First-principles data

Calculations on Bi3C2SbY8 [Amm2] with r2SCAN+SOC yield a density of states within about 0.4 eV of the Fermi energy of 0.683 states/eV per atom.
With r²SCAN, we obtain for neutral antisite Pd on the Si sublattice (Pd_Si) in PdPtSi [P4/nmm] (24-atom host supercell) a density of states within about 0.4 eV of the Fermi energy of 0.344 states/eV per atom.
Calculations on Fe substituting for Re in ReAgF6 [R-3] (1 in 4) with HSE yield a density of states within about 0.4 eV of the Fermi energy of 0.145 states/eV per atom, a spin polarisation near the Fermi level of 99.99 %, a net spin magnetization integrated over the cell of 9 μ_B and a highest spin moment of any atom of 4.148 μ_B.
With r²SCAN, we obtain for Tl at the Ga position (Tl_Ga) in Au4GaGe3La2 [P-4m2] (1 out of 4) a density of states within about 0.4 eV of the Fermi energy of 0.354 states/eV per atom.
Calculations on InNb15 [Pm-3m] with GGA-PBEsol yield a density of states within about 0.4 eV of the Fermi energy of 1.097 states/eV per atom.
With HSE06+D3(BJ), we obtain for Sb at the Sn position (Sb_Sn) in Pt2Se8SnTi [P3m1] (1 out of 4) a density of states within about 0.4 eV of the Fermi energy of 0.158 states/eV per atom.
Calculations on a neutral vacancy on the Mo sublattice (V_Mo) (next to 4 S and 2 Te) in Mo3ReS7Te [Pm] (24-atom host supercell) with r2SCAN+D3(BJ) yield a density of states within about 0.4 eV of the Fermi energy of 0.498 states/eV per atom, a spin polarisation near the Fermi level of 4.55 %, a net spin magnetization integrated over the cell of 0.738 μ_B and a highest spin moment of any atom of 0.380 μ_B.
With HSE, we obtain for a neutral vacancy on the Pt sublattice (V_Pt) in MgPdPt6 [Fm-3m] (32-atom host supercell) a density of states within about 0.4 eV of the Fermi energy of 0.750 states/eV per atom.
Calculations on neutral antisite Se on the Mo sublattice (Se_Mo) in MoNbS2Se2 [P-6m2] (24-atom host supercell) with vdW-DF-C09 yield a density of states within about 0.4 eV of the Fermi energy of 0.552 states/eV per atom.
With r²SCAN, we obtain for Ni at the Mn position (Ni_Mn) in AlCo2Mn [Fm-3m] (1 out of 8) a density of states within about 0.4 eV of the Fermi energy of 0.742 states/eV per atom, a spin polarisation near the Fermi level of 9.53 %, a net spin magnetization integrated over the cell of 32.1 μ_B and a highest spin moment of any atom of 2.943 μ_B.
With r2SCAN+rVV10, we obtain for neutral antisite Au on the Mg sublattice (Au_Mg) in AuInMg [P-62m] (27-atom host supercell) a density of states within about 0.4 eV of the Fermi energy of 0.295 states/eV per atom.
With GGA-PBEsol, we obtain for Al6Cu3Mn [P3m1] a density of states within about 0.4 eV of the Fermi energy of 0.360 states/eV per atom, a spin polarisation near the Fermi level of -36.01 % and a highest spin moment of any atom of 1.585 μ_B.
Calculations on Sn at the In position (Sn_In) in Cu4DyIn [F-43m] (1 out of 4) with HSE (remark: doubtful: the cells may be in different spin or electronic states, so their differences needn't come from the stated change) yield a density of states within about 0.4 eV of the Fermi energy of 0.568 states/eV per atom, a spin polarisation near the Fermi level of -73.68 %, a net spin magnetization integrated over the cell of 18.9 μ_B and a highest spin moment of any atom of 4.626 μ_B.
With r2SCAN+SOC, we obtain for a neutral W vacancy in WTiSiGe3 [C2] (36-atom cell) a density of states within about 0.4 eV of the Fermi energy of 0.367 states/eV per atom.
Calculations on O at the F position (O_F) (5-fold site) in CuF5Fr2 [P4/mmm] (10% O doping) with r²SCAN (remark: doubtful: the cells may differ in a second way, such as a distortion that only some of them made, so their differences needn't come from the stated change) yield a density of states within about 0.4 eV of the Fermi energy of 0.036 states/eV per atom, a spin polarisation near the Fermi level of 50.35 %, a net spin magnetization integrated over the cell of 3 μ_B and a highest spin moment of any atom of 1.203 μ_B.
Calculations on WRuNi2 [P4/mmm] with GGA-PBEsol yield a density of states within about 0.4 eV of the Fermi energy of 0.753 states/eV per atom, a Hill shear modulus of 138.3 GPa, a Hill Young's modulus EH of 358.6 GPa, a C11 of 431.5 GPa, a C12 of 264.2 GPa and a C13 of 210.4 GPa.
With OFR2, we obtain for Au at the Co position (Au_Co) in BaCoGa4 [Pmma] (1 out of 4) a density of states within about 0.4 eV of the Fermi energy of 0.405 states/eV per atom.
Calculations on a neutral vacancy on the Ni sublattice (V_Ni) in Al3NiPtRu [P4mm] (24-atom host supercell) with HSE yield a density of states within about 0.4 eV of the Fermi energy of 0.232 states/eV per atom.
Calculations on TiTaMo2 [P4mm] with r²SCAN yield a density of states within about 0.4 eV of the Fermi energy of 0.973 states/eV per atom.
With LDA, we obtain for Cu5In [Cmmm] a density of states within about 0.4 eV of the Fermi energy of 0.298 states/eV per atom.
With GGA-PBEsol, we obtain for a neutral Si vacancy in Hf3Cu4Si2 [P-62m] (27-atom cell) a density of states within about 0.4 eV of the Fermi energy of 0.475 states/eV per atom.
Calculations on Al4MgPd3Y2 [P-4m2] with r2SCAN+SOC yield a density of states within about 0.4 eV of the Fermi energy of 0.545 states/eV per atom.
Calculations on neutral antisite Zn on the Al sublattice (Zn_Al) (6-fold site) in Al7Y3Zn2 [R-3m] (48-atom host supercell) with HSE yield a density of states within about 0.4 eV of the Fermi energy of 0.260 states/eV per atom.
Calculations on CaCu3La2 [P4/mmm] with r²SCAN yield a density of states within about 0.4 eV of the Fermi energy of 0.775 states/eV per atom.
With BEEF-vdW, we obtain for Hf2Pd3In [P-3m1] a density of states within about 0.4 eV of the Fermi energy of 0.652 states/eV per atom.
With r²SCAN, we obtain for Zr at the La position (Zr_La) in AlCLaY2 [P2/m] (1 out of 6) a density of states within about 0.4 eV of the Fermi energy of 0.384 states/eV per atom.
With LDA, we obtain for Au3Al2 [Pnma] (remark: doubtful) a density of states within about 0.4 eV of the Fermi energy of 0.230 states/eV per atom.
With HSE, we obtain for Nb substituting for Ti (site 1 of 2) in D024 TiPd3 [P63/mmc] (1 in 12) a density of states within about 0.4 eV of the Fermi energy of 0.307 states/eV per atom.
Calculations on B at the C position (B_C) in AuC2Ti4Zn [P-6m2] (1 out of 8) with BEEF-vdW yield a density of states within about 0.4 eV of the Fermi energy of 0.765 states/eV per atom.
With r2SCAN+SOC, we obtain for neutral antisite Te on the B sublattice (Te_B) in BHf2Te [R-3m] (28-atom host supercell) a density of states within about 0.4 eV of the Fermi energy of 0.321 states/eV per atom.
With GGA-PBEsol, we obtain for Ge2MoSi4Ti2 [C222] a density of states within about 0.4 eV of the Fermi energy of 0.326 states/eV per atom.
Calculations on Sb at the Si position (Sb_Si) (8-fold site) in Ru5Si3 [Pbam] (1 out of 12) with GGA-PBEsol yield a density of states within about 0.4 eV of the Fermi energy of 0.765 states/eV per atom.